Computed values

| crystal | symmetry | case | functional | remark | result |
|---|---|---|---|---|---|
| amorphous In-Zn oxide (In:Zn = 1:2) | - | In atom (bonded to 6 O; 3.20 Å from the defect) at interstitial H (charge -1; as H on metal; nearest metals In at 1.9 Å, Zn at 2.0 Å, In at 2.2 Å, In at 3.2 Å and In at 3.2 Å) | HSE06 on r2SCAN geometries | such values missed their lab check, which had only other elements; a learned potential made the glass; usually not the lowest form at this charge; the sign means little, as η is near 1 | C_Q(¹¹⁵In) 213 MHz |
| 4H-SiC | - | F_C–B_Si center, 4H polytype, charge +1, spin 1/2, on the hexagonal site of Si and the quasi-cubic site of C, about C1 symmetry, nucleus: F with 2 Si at 1.83 to 1.85 Å, part of the defect, 2.57 Å from the atom with the most spin | r2SCAN on HSE06 geometries | this charge is never the stable one; in a test radical the isotropic part was over 25% off the all-electron value | isotropic ¹⁹F hyperfine coupling constant 1425 MHz; anisotropic hf coupling A_aniso of ¹⁹F (A∥ = A_iso + 2A_aniso) 53.3 MHz |
| monoclinic Ni₃Sn₄ | C2/m | Ni3Sn4-type structure, axes b < c < a, β = 105°, in shear on (001) along [010], other stresses relaxed | DFT (PBEsol) | - | true stress in shear at 18.4% strain 9.32 GPa; true stress in shear at 18.8% strain 4.85 GPa; true stress in shear at 19.2% strain 3.86 GPa; true stress in shear at 21% strain 2.42 GPa |
| a-InGaZnO (In:Ga:Zn = 5:1:6) | - | O atom (bonded to 4 In at 2.02 to 2.58 Å), quenched structure 6, no defects | HSE06 on r2SCAN geometries | such values missed their lab check; a learned potential made the glass | nuclear quadrupole coupling constant C_Q of ¹⁷O 3.75 MHz |
| cubic HfN | Fm3̄m | sheared along [11̄0] on (110), cell otherwise free to relax | r2SCAN meta-GGA | past the first instability in r2SCAN | deformation energy (10.5% strain in shear) 95.3 meV/atom; deformation energy (14% strain in shear) 160.1 meV/atom; deformation energy (16.2% strain in shear) 202.7 meV/atom; deformation energy (17.5% strain in shear) 228.0 meV/atom; deformation energy (19.2% strain in shear) 261.2 meV/atom; deformation energy (21% strain in shear) 293.6 meV/atom |
| monoclinic HfO₂ | P2₁/c | Fᵢ–Ti_Hf center, charge -2, spin 1/2, about C1 symmetry, nucleus: Ti with 7 O at 1.97 to 2.39 Å, part of the defect and with the most spin | r2SCAN on HSE06 geometries | transition-metal guests' couplings missed their lab check; the orbital term is left out, and may be large; in a test radical the isotropic part was over 25% off the all-electron value | A_dip(⁴⁷Ti) (A∥ = A_iso + 2A_dip) 14.9 MHz |
| the reaction CHCHCHCHCCHCH* → CHCHCCHCCHCH* + H* on Al/Cu-terminated η2-CuAl(001) (axes b < c < a) | - | - | rev-vdW-DF2 | not checked against measurements | ΔE_rxn (species adsorbed separately) -0.01 eV |
| bare AlN(10-10) | - | C atom (in C4H12N2Sn; bonded to 3 H and N; C-N 1.47 Å; one of 2 alike) of reacted Sn(NMe2)4 (split into C4H12N2Sn (on Al and N), C2H6N (on Al and N) and C2H6N (on Al)), coverage 0.59 per nm² | PBEsol ΔSCF on r2SCAN+rVV10 geometries | not checked against measurements; other products may be lower | ΔE_B(C 1s) vs. gas-phase Sn[N(CH3)2]4 (C bonded to 3 H and N) -0.66 eV |
| interface-adjacent O interstitial in the Al₂O₃/GaN(0001) heterostructure | - | 5.1 Å deep in amorphous Al₂O₃, from the N-face GaN(0001̄) interface (no. 2), bonded to 2 Al and 1 O (charge 0) or to 3 Al (charge -2) | HSE06 hybrid DFT | one site in one model; the defect moves or rebonds away from this site; its depth differs with its charge | net spin magnetic moment in charge state -1 1 μ_B; shortest bond length of the O atom, to Al, charge state -1 1.793 Å; IAO atomic charge of O for the defect in charge state -1 -0.60 e; Hirshfeld spin moment of the O atom carrying the most spin, charge state -1 0.61 μ_B |
| a-InGaZnO (In:Ga:Zn = 2:1:1) | - | In atom (with a share of the trapped electrons; neighbours O at 2.17, 2.18, 2.20, 2.37 and 2.37 Å; nearest metal In at 2.86 Å; 2.74 Å from the defect) at interstitial H (charge -1; as a hydroxyl; nearest metals Zn at 2.6 Å, Ga at 2.7 Å, In at 2.7 Å, In at 2.7 Å and Zn at 3.1 Å) | r2SCAN ΔSCF | not checked against measurements; a learned potential made the glass; it may ionize in a larger cell; metals trap two of the electrons, and in HSE06 such forms are almost never as stable as charge +1; without the cell's charged background, about 0.2 eV higher per unit of positive charge | ΔBE(In 3d) relative to the In mean in the defect-free film -0.31 eV |
| cubic GaSb | F4̄3m | gallium recoil atom, 144-atom simulation box at 0 K, individual trajectory at recoil energy 6.91 eV, 4 bonded Sb neighbours, impulse along [0.34 0.92 -1] at 49° to the direction towards one of them, Ga atom 4.2 Å forward along the recoil axis and 1.1 Å off it | r2SCAN molecular dynamics | - | distance of the primary knock-on atom (PKA) from its initial position at 58.66 fs 2.07 Å; distance of the primary knock-on atom (PKA) from its initial position at 88.26 fs 2.81 Å; distance of the primary knock-on atom (PKA) from its initial position at 130.11 fs 3.53 Å; distance of the primary knock-on atom (PKA) from its initial position at 197.61 fs 3.99 Å; distance of the primary knock-on atom (PKA) from its initial position at 295.11 fs 4.37 Å; distance of the primary knock-on atom (PKA) from its initial position at 437.61 fs 5.47 Å |
| a bilayer of GaSe-type GaInTe2 (Te-Ga-In-Te from the bottom) sliding from AbbA BccB to AbbA CaaC stacking | - | sites lettered from the bottom, anions in capitals | rev-vdW-DF2 | not checked against measurements | lattice constant set equal to that of the freestanding monolayer 4.205 Å; change in the electrostatic potential discontinuity, top-side minus bottom-side vacuum 92.8 mV; switchable 2D polarization (half the absolute change in out-of-plane dipole moment per unit area) 0.411 pC/m |